r2SCAN ΔSCF on r2SCAN+rVV10 geometries predicts that a surface Mo atom (bonded to 10 Mo, and to 2 C of the adsorbate; level with the adsorbate-free surface's top heavy atom; one of 2 alike) beside intact adsorbed Mo(C6H6)2 on clean Mo(110) (surface coverage 0.89 nm⁻²) (remark: its lab check passed, but had no case like this; partly dissociated, with a bond stretched by over 18%) has a core-level Mo 3d5/2 binding energy (from the Fermi level, calibrated to one measured line) of 227.66 eV, a core-level Mo 3d5/2 binding-energy shift (relative to the substrate's own line) of -0.24 eV, an initial-state part of the Mo 3d5/2 shift (relative to the substrate's own line) of -0.22 eV and a final-state (screening) part of the Mo 3d5/2 shift (relative to the substrate's own line) of -0.02 eV.